Calculated properties

gas-phase dissociative electron attachment e⁻ + ZnH(iPr) → ZnH⁻ + iPr
functional: PBE0-D3(BJ)//ωB97X-D3(BJ)
remark: not checked against measurements
thermochemical threshold energy at 0 K: 1.72 eV

gas-phase ion-pair formation e⁻ + Me2SO2 → CH3SO2CH2⁺ (rearranged) + H⁻ + e⁻, parent molecule: dimethyl sulfone
functional: B2GP-PLYP-D3(BJ)//ωB97X-D3(BJ)
remark: not checked against measurements
thermochemical threshold energy at 0 K: 11.33 eV

gas-phase dissociative ionization e⁻ + MoMeF → MoF + CH3⁺ + 2 e⁻
functional: PBE0-D3(BJ)//ωB97X-D3(BJ)
remark: not checked against measurements
thermochemical threshold energy at 0 K: 12.40 eV

the gas-phase dissociative ionization e⁻ + SnH3(NiPr2) → SnH3 + NiPr2⁺ (rearranged) + 2 e⁻
functional: B2GP-PLYP-D3(BJ)//ωB97X-D3(BJ)
remark: not checked against measurements
thermochemical threshold energy at 0 K: 7.62 eV